Calculated properties

[HSE06 hybrid DFT] rhombohedral silver manganese selenide (AgMnSe2) (R3m), (11-20)-oriented surface, film thickness 7.3 Å (remark: not the ground state): net spin moment = 1.00 Bohr magnetons per atom